{"formula": "cubic ruthenium aluminide", "sg": "Pm-3m", "case": "Fe on Al's site at the antiphase boundary on (110), R = 1/2[1-11], after in-plane sliding away from the ideal structure", "xc": "DFT-r2SCAN", "remark": "not checked against measurements", "segregation energy at the site closest to the fault plane (negative = bound) [eV]": 0.014}
{"formula": "cubic iridium", "sg": "Fm-3m", "case": "Au on Ir's site at the intrinsic stacking fault on (111)", "xc": "RPBE on r2SCAN geometries", "remark": "not checked against measurements", "segregation energy at the site closest to the fault plane (negative = bound) [eV]": -0.144}
{"formula": "cubic gallium arsenide", "sg": "F-43m", "case": "P on As's site at the coherent twin boundary on (111), twinned by rotation, not reflection, net charge 0", "xc": "r2SCAN (VASP)", "remark": "not checked against measurements", "segregation energy at the site closest to the fault plane (negative = bound) [eV]": 0.008, "E_seg at the most stable site near the fault, negative for binding [eV]": 0.000}
{"formula": "P substituting for one Nb atom at a depth of 3.3 Å in Si-terminated NbSi2(10-12)", "case": "P moves off-site on relaxation", "xc": "r2SCAN+rVV10 on rescaled rev-vdW-DF2 geometries", "remark": "the same calculation in rev-vdW-DF2 missed its lab check on pure metals; metastable, as a structure with a displaced host atom lies lower; reference state: metastable, as a structure with a displaced host atom lies lower", "impurity segregation energy, E(this site) − E(same site type 4.1 Å deep) [eV]": -0.59}
{"formula": "hexagonal tantalum disilicide", "sg": "P6222", "case": "Zr on Ta's site at the stacking fault on (0001), R = 1/6[2-1-10]", "xc": "RPBE on r2SCAN geometries", "remark": "not checked against measurements", "segregation energy at the site closest to the fault plane (negative = bound) [eV]": -0.020}
{"formula": "AlN", "sg": "P63mc", "case": "As on N's site at the I2 stacking fault on (0001), charge 0", "xc": "HSE06 on r2SCAN geometries", "remark": "not checked against measurements", "segregation energy at the site closest to the fault plane (negative = bound) [eV]": -0.332}
{"formula": "Pt", "sg": "Fm-3m", "case": "interstitial C at the coherent twin boundary on (111)", "xc": "RPBE on r2SCAN geometries", "remark": "not checked against measurements", "segregation energy at the lowest-energy site in the fault (negative = bound) [eV]": -0.149}
{"formula": "IrAl(110) slab with one O atom substituted at the Al site 2.2 Å below its Al/Ir-terminated surface", "case": "O moves off-site on relaxation", "xc": "BEEF-vdW on rescaled rev-vdW-DF2 geometries", "remark": "the same calculation in rev-vdW-DF2 missed its lab check on pure metals; metastable, as the impurity lies over 1 eV lower away from the site; reference state: a whole plane shifted sideways, so it may depend on the slab's size", "impurity segregation energy, E(this site) − E(same site type 4.4 Å deep) [eV]": 0.40}
{"formula": "cubic silicon", "sg": "Fd-3m", "case": "Sb on Si's site at the intrinsic stacking fault on (111), net charge 0, dopant plus its carrier, as at high doping levels", "xc": "PBEsol on rescaled r2SCAN geometries (VASP)", "remark": "not checked against measurements; may be wrong, to judge by measurements", "segregation energy at the site closest to the fault plane (negative = bound) [eV]": -0.061}
{"formula": "cubic copper", "sg": "Fm-3m", "case": "Te on Cu's site at the intrinsic stacking fault on (111)", "xc": "PBEsol on r2SCAN geometries", "remark": "not checked against measurements", "segregation energy at the site closest to the fault plane (negative = bound) [eV]": -0.165}
{"formula": "cubic gallium phosphide", "sg": "F-43m", "case": "Sn on P's site at the antiphase boundary on (110), with an in-plane translation away from the ideal structure, q = -1", "xc": "HSE06 on r2SCAN geometries (VASP)", "remark": "not checked against measurements; the reference site may not be converged", "segregation energy at the site closest to the fault plane (negative = bound) [eV]": -0.595}
{"formula": "B-substituted hexagonal MoSi2(10-11) (one Mo site, 1.7 Å below the Si-terminated surface)", "case": "B moves off-site on relaxation", "xc": "r2SCAN+rVV10 on rescaled rev-vdW-DF2 geometries", "remark": "the same calculation in rev-vdW-DF2 missed its lab check on pure metals; reference state: metastable, as the impurity lies lower away from the site", "impurity segregation energy, E(this site) − E(same site type 4.6 Å deep) [eV]": -2.24}